{"formula": "Na2CeAcTe4", "sg": "#10", "xc": "r2SCAN+rVV10", "number of electrons in occupied 5s states per Te atom": 1.7, "VBM-referenced center of mass of the occupied Te 5s partial DOS [eV]": -10.39, "number of electrons in occupied 5p states per Te atom": 4.7, "VBM-referenced center of mass of the occupied Te 5p partial DOS [eV]": -1.99}
{"formula": "Cu2NiPaO6", "sg": "#15", "xc": "r2SCAN+U", "number of electrons in occupied 3d states per Cu atom": 9.2, "VBM-referenced center of mass of the occupied Cu 3d partial DOS [eV]": -3.55, "number of electrons in occupied 3d states per Ni atom": 8.1, "VBM-referenced center of mass of the occupied Ni 3d partial DOS [eV]": -3.37, "number of electrons in occupied 6d states per Pa atom": 1.5, "VBM-referenced center of mass of the occupied Pa 6d partial DOS [eV]": -4.14}